With optB88-vdW//rev-vdW-DF2, we obtain for hfac adsorbed on Ir(100) (hfac: hexafluoroacetylacetonate) (remark: the same calculation in rev-vdW-DF2 missed its lab check) a formation energy (against H2O(g), CH4(g), HF(g) and H2(g)) of 7.58 eV. Calculations on CH₃CH₂O(ads) on Rh(111) at a preadsorbed hfac coverage of 1.3 nm⁻² (1.57 nm² cell, hfac: hexafluoroacetylacetonate) with rev-vdW-DF2 (remark: this method missed its lab check on clean surfaces) yield a formation energy (against CH4(g), H2O(g) and H2(g)) of 0.96 eV. Calculations on CH₂(ads) on Mo(110) with an initial acetylacetonate coverage of 2.3 per nm² (1.75 nm² cell, acac: acetylacetonate) with r2SCAN+rVV10//rev-vdW-DF2 (remark: the same calculation in rev-vdW-DF2 missed its lab check on clean surfaces; the layer rearranges into a lower form than its reference) yield a formation energy (against CH4(g) and H2(g)) of 0.38 eV. Calculations on HCO adsorbed on the Ru(10-15) surface precovered with 8.9 × 10^14 O atoms/cm² (1.35 nm² cell) with optB88-vdW//rev-vdW-DF2 (remark: the same calculation in rev-vdW-DF2 missed its lab check on clean surfaces; the layer rearranges into a higher form than its reference, and a lower one may exist; the search may have missed a lower arrangement of the layer) yield a formation energy (against CH4(g), H2O(g) and H2(g)) of 1.45 eV and a change in adsorption energy from the clean surface (positive if weaker) of 0.74 eV. With HISS, we obtain for oxygen interstitial (O_i) in amorphous Ga-Zn oxide with Ga:Zn = 5:1 (at a site where it rests at charge 0 as a peroxide ion, with O bonded to Ga at 1.98 Å, Zn at 2.02 Å, and O bonded to Ga at 1.89 Å, Zn at 2.06 Å, Fermi level at the conduction band minimum, against ½O2) (remark: a learned potential made the glass; not checked against measurements, and a related check on crystals missed; a single hole may be bound too weakly; one site in one model) a formation energy (charge -1) of -0.76 eV.